Computed values

r2SCAN+rVV10 predicts that NbBaP2O8 (C2/m) (under uniaxial strain of +2.25% in the [100] direction) has an atomic volume of 14.5 Å3/atom.